Calculated properties

crystal  space group  system  method  remark  result  expt.
rhombohedral YScIn2N4 (yttrium scandium indium nitride)  R3m  -1% uniaxial strain along [0001]  LDA  -  theoretical E_gap 1.0 eV  -
rhombohedral CCdN2  R-3m  -  HISS  -  theoretical E_gap 4.3 eV  -
rhombohedral As5B2Ga2In  R3m  -  PET-OMAD-S (machine-learned potential)  -  V/N 20 Å³ per atom  -
LiYPdPb  F-43m  -  r²SCAN  -  theoretical lowest direct band-gap energy E_dir 0.864 eV  -
rhombohedral Ca2BiI (calcium bismuth iodide)  R-3m  -  LDA  -  V/N 33 Å³ per atom  -
rhombohedral AlAsCdS  R3m  -  LDA  -  incompressibility 72 GPa  -
tetragonal Y6Pd2LiZn3 intermetallic  I4mm  -  MACE-MPA-0 (machine-learned potential)  without LO-TO splitting  highest phonon wavenumber at q = 0 (without LO–TO splitting) 292 1/cm  -
cubic Cs2KMoI6 (cesium potassium molybdenum iodide)  Fm-3m  -  HSE06  without LO-TO splitting  highest phonon wavenumber at q = 0 (without LO–TO splitting) 188 1/cm  -
Cs2CaMgAs2  P-4m2  -  PET-MAD-S 1.6 (machine-learned potential)  -  elastic stiffness constant C44 11.58 GPa; Poisson's ratio ν_H in the Hill approximation 0.227; isotropic aggregate V_P 3.311 km/s; transverse sound velocity v_t of the polycrystalline aggregate 1.967 km/s; θ_D from elastic constants 200.4 K  -
rock-salt CdS  -  +1.5% uniaxial strain along [001]  DD-RSH-CAM  -  theoretical lowest direct band-gap energy E_dir 2.752 eV  unstrained CdS (greenockite, P63mc): band gap 2.4 eV
Na2LiAg2AuC6  C2  -  HISS  -  incompressibility 35 GPa  -
tetragonal TaNbAl intermetallic  I4mm  -  HSE06  -  mean density of states in a window of roughly ±0.2 eV centred on E_F 0.789 states/eV per atom; mean magnitude of the group velocity on the Fermi surface 3.336 10⁵ m/s  -
Mo2Ge  P-3m1  -  HSE03  -  mean density of states in a window of roughly ±0.2 eV centred on E_F 0.660 states/eV per atom; mean magnitude of the group velocity on the Fermi surface 5.957 10⁵ m/s  -
cubic AlMgNbO6Sr  F-43m  -  HSE06  doubtful: the cell and its end members may not have kept one structure  E_mix (ref. Sr2AlNbO6 and Mg2AlNbO6, both Fm-3m) 11.65 meV per atom  -
tetragonal K2PtF4 (potassium platinum fluoride)  P4/mmm  -  PET-MAD-S 1.6 (machine-learned potential)  -  elastic stiffness constant C44 11.45 GPa; Poisson's ratio ν_H in the Hill approximation 0.287; isotropic aggregate V_P 3.044 km/s; transverse sound velocity v_t of the polycrystalline aggregate 1.664 km/s; θ_D from elastic constants 210.1 K  -
trigonal SnGe (tin germanide)  P3m1  +0.75% biaxial strain in the (11-20) plane  r²SCAN  -  wavenumber of the lowest-lying optical phonon at the Brillouin zone centre (negative if imaginary) 37.40 1/cm  -
Pb2FeO2F2  I4/mmm  -  PBEsol  -  incompressibility 94 GPa  -
MgBeZn2Te4  R3m  -2.4% biaxial strain in the (10-10) plane, other dimensions held  MACE-MPA-0 (machine-learned potential)  -  strain energy 12.65 meV per atom; mean in-plane stress σ_∥ (positive = tensile) -3.040 GPa  -
monoclinic Sr4MnCuO6 (strontium manganese copper oxide)  C2/m  -  OFR2  doubtful: it includes the strain energy of another functional's geometry  E_f -2.4 eV atom⁻¹  -
tetragonal As4In5Sb  I-4m2  +0.8% uniaxial strain along [001]  r²SCAN  -  V/N 30 Å³ per atom  -
tetragonal Ca2PtNiGe2 (calcium platinum nickel germanide)  P-4m2  -  PET-OMat-S (machine-learned potential)  without LO-TO splitting  highest phonon wavenumber at q = 0 (without LO–TO splitting) 210 1/cm  -
tetragonal Mg2Cd2ZnTe5 (magnesium cadmium zinc telluride)  I-4m2  -  PBEsol  -  m_h* (harmonic average over directions) 0.270 m_0; VRH shear modulus G 14.16 GPa; aggregate Young's modulus Y (VRH) 38.04 GPa; elastic stiffness constant C11 63.82 GPa; elastic stiffness constant C12 23.06 GPa  -
monoclinic HfZrO4 (hafnium zirconium oxide)  C2/m  -  HSE06+BSE  -  binding energy E_b of the lowest-energy direct exciton 0.562 eV; photon energy of the first optically allowed exciton resonance 5.452 eV; n(589 nm) with excitonic effects 2.082  -
tetragonal NbVBr6 (niobium vanadium bromide)  I4/mmm  -  PBEsol  -  E_f -0.8 eV atom⁻¹  -
hexagonal ScSb (scandium antimonide)  P6_3/mmc  at 0.5 GPa  LDA  -  mean density of states in a window of roughly ±0.2 eV centred on E_F 0.251 states/eV per atom; mean magnitude of the group velocity on the Fermi surface 5.138 10⁵ m/s  -
tetragonal CeCoGe3 (cerium cobalt germanide)  I4mm  -  r²SCAN  doubtful  mean density of states in a window of roughly ±0.2 eV centred on E_F 0.975 states/eV per atom  -
orthorhombic CdCu2S2Se2Ti  Fmm2  on the lattice of Cu2ZnTiS2Se2  PBEsol  without LO-TO splitting  highest phonon wavenumber at q = 0 (without LO–TO splitting) 432 1/cm  -
Ba3CaS4  Cmmm  -  r2SCAN+D3(BJ)+SOC  doubtful  m_h* (harmonic average over directions) 0.582 m_0  -
tetragonal Sc4PdHg intermetallic  P4/mmm  -  r²SCAN  -  wavenumber of the lowest-lying optical phonon at the Brillouin zone centre (negative if imaginary) 60.56 1/cm  -
trigonal Ca3Mg2Cu2P4 (calcium magnesium copper phosphide)  P-3m1  -  HSE06  -  elastic stiffness constant C13 31.22 GPa; elastic stiffness constant C33 104.7 GPa; elastic stiffness constant C44 45.91 GPa; Poisson's ratio ν_H in the Hill approximation 0.208; isotropic aggregate V_P 6.469 km/s; transverse sound velocity v_t of the polycrystalline aggregate 3.928 km/s  -
tetragonal Li3TaO4 (lithium tantalum oxide)  I-42m  -  PET-OMat-S (machine-learned potential)  without LO-TO splitting  highest phonon wavenumber at q = 0 (without LO–TO splitting) 813 1/cm  -
TiSnO4  Cmmm  -  PET-OMat-S+D3(BJ) (machine-learned potential)  -  V/N 11 Å³ per atom  -